First-principles data

* SrAg2BiP in I4mm: DFT-r2SCAN enthalpy of formation -0.38 eV atom⁻¹